Simulation summary

formula; symmetry; case; theory; remark; result
VMnIrNi; Pmmm, #47; -; r2SCAN+rVV10; doubtful; net moment 0.59 μB/atom
brownmillerite barium indium oxide; -; +2.4% uniaxial strain along [100], other dimensions held; DFT-r2SCAN; -; "lowest optical phonon at the zone centre (negative if imaginary) 77.41 cm⁻¹; mean electronic relative permittivity 4.186; long-wavelength refractive index (mean over directions) 2.046"
Pb2Hg2S3Se; R-3m, #166; -; DFT-r2SCAN; -; lowest optical phonon at the zone centre (negative if imaginary) -91.57 cm⁻¹
BaBeGeO4; Cm; -; HLE17; doubtful; hole mass (harmonic mean over directions) 2.421 m_e